| formula | system | functional | ECN of Li | average bond distance of Li to its bonded neighbors [Å] | ECN of Hf | average bond distance of Hf to its bonded neighbors [Å] | ECN of Zr | average bond distance of Zr to its bonded neighbors [Å] |
|---|---|---|---|---|---|---|---|---|
| monoclinic (P21/c) Hf0.5Zr0.5O2 with Li on 6.25% of the cation sites and compensating vacancies on 4.69% of the O sites | stress-free, one quasi-random Hf15Zr15Li2O61 cell | r2SCAN+rVV10 | 4.3 | 2.043 | 6.5 | 2.116 | 6.4 | 2.129 |